{"formula": "Cu2In2SeS3", "sg": "C2", "case": "Ge on Se's site", "xc": "the study of a defect (r2SCAN, against HSE06's band edges)", "energy of formation of the defect with the Fermi energy at the gap centre, in the growth limit that favours it [eV]": 2.01, "E_form (lowest-energy defect site, midgap E_F, growth conditions favouring the defect) [eV]": 2.01}
{"formula": "β-Ga2O3", "sg": "C2/m", "case": "Co on Ga's site", "xc": "the study of a defect (r2SCAN, against HSE06's band edges)", "energy of formation of the defect with the Fermi energy at the gap centre, in the growth limit that favours it [eV]": 0.41}